At the HSE06 level, Cu2Pd3Mg [P-3m1] shows a computed VBM–CBM gap of 0.00 eV.
In the lab, InP (phase not stated) shows a band gap of 1.35 eV (direct, unstrained). According to SCAN0, InP [P42/mnm] has a computed VBM–CBM gap of 2.34 eV.
At the LDA level, Mo2VSi3C6 [P3m1] shows a computed VBM–CBM gap of 0.00 eV.
At the PBEsol+DMFT level, PdNb [P4/nmm] shows a computed VBM–CBM gap of 0.00 eV.
According to PBEsol+D3, ordered Ba0.5Sr0.5At2 [P-3m1] (SL with (m, n) = (2, 2)) has a computed VBM–CBM gap of 2.72 eV.
At the OFR2 level, RuTa3 [Cmcm] shows a computed VBM–CBM gap of 0.00 eV.
According to HSE06+D3(BJ), an atomically thin sheet of Ti2PSe2 (bilayer, parallel stacking, Se over Ti) has a computed VBM–CBM gap of 0.00 eV.
According to PBEsol, RuB [P-6m2] has a computed VBM–CBM gap of 0.00 eV.